According to DFT (r2SCAN), orthorhombic RbCuHfSe2S (Cmcm) (at a temperature of 300 K) has a cubic force at classical thermal amplitudes (% of harmonic) of 21, a percent of heat-carrying phonon scattering due to four-phonon processes of 14 and a percentage of lattice thermal conductivity from wave-like tunnelling of 8.